compound, space group, case, method, remark, result, measured
Sn₄PdPt, "P4/mmm, tetragonal", "neutral tin antisite on the platinum site (Sn_{Pt}), simulation box of 24 atoms", DFT-r2SCAN, -, density of states within about 0.4 eV of the Fermi level 0.386 states/eV per atom, -
AuCaAs, "P-6m2, hexagonal", "(11-20) surface, 15.2 Å thin film", r2SCAN+rVV10+SOC, doubtful: it includes the strain energy of another functional's geometry, surface energy 1.04 J/m², -
PtCaGe, "P2₁3, cubic", -, DFT-PBEsol, -, density of states within about 0.4 eV of the Fermi level 0.326 states/eV per atom, -
Ga₂ZnCuLa, "I-4m2, tetragonal", -, BEEF-vdW, -, theoretical band gap 0.00 eV, -
Hf₃SrAs₄, "P6₃/mmc, hexagonal", "neutral arsenic vacancy defect (Vac_{As}) (next to 6 Hf), simulation box of 48 atoms", r2SCAN+D3(BJ), -, density of states within about 0.4 eV of the Fermi level 0.312 states/eV per atom, -
K₂S₂O₅, "P2₁/m, monoclinic", -, DFT-HSE06, -, formation energy -1.61 eV per atom, formation enthalpy -370.2 kcal/mol
ZrSc₂BaO₆, "Pmn2₁, orthorhombic", "substitutional lanthanum impurity at the barium site (La_{Ba}), 1 of 4 replaced", DFT-PBEsol, -, net spin moment of the cell 1 μB; largest spin moment on one atom 0.075 μB, -
KLiBr2, Cmcm, "(010) surface, 21.7 Å film", DFT-PBEsol, -, ionization potential 6.65 eV, -